Crystal; Functional; Formation energy [eV/atom]
joséite-A (Bi4TeS2); r2SCAN+D4; -0.22